Computed values

Task: estimate the r2SCAN+U+rVV10, Reuss's bound at 300 K result for Ni2GeO4 in Fd-3m.
Answer: bulk modulus at room temperature (Reuss average, r2SCAN+U) 205.6 GPa
Experimentally, it has a bulk modulus of 203 GPa.